## tetragonal FeMnGe₂ (P4/mmm, no. 123), in the MnFeSi₂ lattice
GGA-PBEsol results
average distance from each atom to its closest neighbor: 2.381 Å
mean distance between the germanium site and the 8 closest atoms: 2.381 Å

## orthorhombic Cu₂K₄AsSb (Amm2, no. 38), -3% strain along the [100] axis, no transverse cell relaxation
HSE06 results
average distance from each atom to its closest neighbor: 2.905 Å
distance from antimony to the closest atom in its first coordination shell: 2.518 Å
d_max from Sb to its first coordination shell: 2.518 Å

## tetragonal Cd₂GeSiAs₄ (I-42m, no. 121), in the Cd₂SnSiAs₄ lattice
r²SCAN results
average distance from each atom to its closest neighbor: 2.506 Å
mean distance between the germanium site and the 4 closest atoms: 2.551 Å

## orthorhombic ZnCu₂MgO₄ (Pmm2, no. 25), in the MgSn₂ZnO₄ lattice
rev-vdW-DF2 results
average distance from each atom to its closest neighbor: 1.950 Å
mean distance between the copper site and the 4 closest atoms: 1.945 Å